{"compound": "NaAlSe₂", "space_group": "No. 122", "method": "HSE", "formation energy [eV/atom]": -1.19}
{"compound": "SrPtCuAs₂", "space_group": "No. 129", "method": "GGA-PBEsol", "elastic constant C33 [GPa]": 156.7, "elastic constant C44 [GPa]": 45.62, "Poisson's ratio (Hill average)": 0.327, "longitudinal speed of sound in a polycrystal [km/s]": 4.169, "transverse speed of sound in a polycrystal [km/s]": 2.112, "elastic Debye temperature [K]": 263.9}
{"compound": "Ba₂HgAsSb(010) surface", "space_group": "No. 11", "system": "t_film = 9.4 Å", "method": "r²SCAN", "electron affinity [eV]": 2.83}
{"compound": "half-Heusler CaAuBi", "method": "r2SCAN+D3(BJ)-ATM", "density of states within about 0.4 eV of the Fermi level [states/eV per atom]": 0.113}
{"compound": "AgSn₅Sb₄", "space_group": "No. 139", "method": "r²SCAN", "volume [Å³/atom]": 28.0}
{"compound": "Ba₃MgGe₂(100) surface", "space_group": "No. 72", "system": "t_film = 11.5 Å", "method": "HISS", "work function [eV]": 2.72}
{"compound": "Te₂As₂S", "space_group": "No. 166", "system": "isolated sheet, 2L", "method": "r2SCAN+rVV10", "remark": "doubtful", "hole mass (harmonic mean over directions) [m_e]": 0.258}
{"compound": "ReOCl₄", "space_group": "No. 79", "system": "point defect v_Cl×, 30-atom host supercell, chemical potentials taken from the elemental phases", "method": "MACE-MPA-0 (machine-learned potential)", "remark": "doubtful: it includes the strain energy of another functional's geometry", "formation energy [eV]": 1.13}